Crystal & Space group & System & Functional & Remark & Result \\
\hline
rock-salt MgO & - & aluminum atom occupying a magnesium lattice site (Al_Mg) & DD-RSH-CAM & - & distance from the Al atom to its nearest neighbour, O (charge +1) 1.96 Å; displacement of the Al atom from the lattice site (charge +1) 0.00 Å \\
HfSiO₄ & I4₁/amd & aluminum interstitial defect (Alᵢ) & DD-RSH-CAM & - & distance from the Al atom to its nearest neighbour, O (charge +3) 1.80 Å; distance from the Al atom to its nearest neighbour, O (charge +1) 1.67 Å \\
rhombohedral TiBaO₃ & - & aluminum atom occupying a titanium lattice site (Al_Ti) & HSE06 hybrid DFT & - & distance from the Al atom to its nearest neighbour, O (charge +1) 1.80 Å; displacement of the Al atom from the lattice site (charge +1) 0.24 Å; distance from the Al atom to its nearest neighbour, O (charge -1) 1.93 Å; displacement of the Al atom from the lattice site (charge -1) 0.05 Å \\
rutile SnO₂ & - & aluminum atom occupying a tin lattice site (Al_Sn) & HSE06 hybrid DFT & - & distance from the Al atom to its nearest neighbour, O (charge +2) 1.77 Å; displacement of the Al atom from the lattice site (charge +2) 0.37 Å; distance from the Al atom to its nearest neighbour, O (charge +1) 1.81 Å; displacement of the Al atom from the lattice site (charge +1) 0.30 Å; distance from the Al atom to its nearest neighbour, O (charge 0) 1.86 Å; displacement of the Al atom from the lattice site (charge 0) 0.18 Å \\
sinoite (Si₂ON₂) & - & aluminum atom occupying a silicon lattice site (Al_Si) & DD-RSH-CAM & - & distance from the Al atom to its nearest neighbour, O (charge +1) 1.65 Å; displacement of the Al atom from the lattice site (charge +1) 0.16 Å; distance from the Al atom to its nearest neighbour, O (charge 0) 1.68 Å; displacement of the Al atom from the lattice site (charge 0) 0.17 Å; distance from the Al atom to its nearest neighbour, O (charge -1) 1.71 Å; displacement of the Al atom from the lattice site (charge -1) 0.06 Å \\
cubic Sc₂O₃ & - & aluminum interstitial defect (Alᵢ) & DD-RSH-CAM & - & distance from the Al atom to its nearest neighbour, O (charge +3) 1.71 Å; distance from the Al atom to its nearest neighbour, O (charge 0) 1.80 Å; distance from the Al atom to its nearest neighbour, O (charge -1) 1.75 Å \\
anatase TiO₂ & - & aluminum atom occupying a titanium lattice site (Al_Ti) & DD-RSH-CAM & this charge state isn't settled & distance from the Al atom to its nearest neighbour, O (charge +3) 1.73 Å; displacement of the Al atom from the lattice site (charge +3) 0.55 Å; distance from the Al atom to its nearest neighbour, O (charge +2) 1.75 Å; displacement of the Al atom from the lattice site (charge +2) 0.54 Å; distance from the Al atom to its nearest neighbour, O (charge -1) 1.91 Å; displacement of the Al atom from the lattice site (charge -1) 0.00 Å \\
TiZrPb₂O₆ & R3m & aluminum atom occupying a titanium lattice site (Al_Ti) & r2SCAN meta-GGA & - & distance from the Al atom to its nearest neighbour, O (charge 0) 1.91 Å; displacement of the Al atom from the lattice site (charge 0) 0.14 Å; distance from the Al atom to its nearest neighbour, O (charge -1) 1.91 Å; displacement of the Al atom from the lattice site (charge -1) 0.07 Å \\
HfO2 & P42/nmc & interstitial Al & r2SCAN meta-GGA & this charge state isn't settled & distance from the Al atom to its nearest neighbour, O (charge +3) 1.86 Å; distance from the Al atom to its nearest neighbour, O (charge +2) 1.84 Å; distance from the Al atom to its nearest neighbour, O (charge +1) 1.82 Å \\
rutile GeO₂ & P4₂/mnm & aluminum interstitial defect (Alᵢ) & r2SCAN meta-GGA & this charge state isn't settled & distance from the Al atom to its nearest neighbour, O (charge +2) 1.74 Å \\
ZrSiO4 & I41/amd & Al on Si's site & r2SCAN meta-GGA & - & distance from the Al atom to its nearest neighbour, O (charge 0) 1.71 Å; displacement of the Al atom from the lattice site (charge 0) 0.14 Å \\
bixbyite In2O3 & Ia-3 & Al on In's site, on the 8a site with 6 O neighbours at a mean 2.18 Å & DD-RSH-CAM & - & distance from the Al atom to its nearest neighbour, O (charge +2) 1.84 Å; displacement of the Al atom from the lattice site (charge +2) 0.22 Å; distance from the Al atom to its nearest neighbour, O (charge 0) 1.99 Å; displacement of the Al atom from the lattice site (charge 0) 0.00 Å \\
cubic Y₂O₃ & Ia3̄ & aluminum interstitial defect (Alᵢ) & DD-RSH-CAM & - & distance from the Al atom to its nearest neighbour, O (charge +3) 1.73 Å; distance from the Al atom to its nearest neighbour, O (charge +2) 1.72 Å; distance from the Al atom to its nearest neighbour, O (charge 0) 1.84 Å; distance from the Al atom to its nearest neighbour, O (charge -1) 1.80 Å \\